Simulation summary

HSE06 predicts that monoclinic Rb$_2$K$_2$AgAuP$_2$ (Pm, no. 6) (-0.75% (010) biaxial strain) has a theoretical band gap of 1.70 eV.

Experiment gives unstrained Nb (Im-3m) a band gap of 0 eV (a metal, no gap). HSE06 gives Nb (+1.6% (110) biaxial strain) a theoretical band gap of 0.00 eV.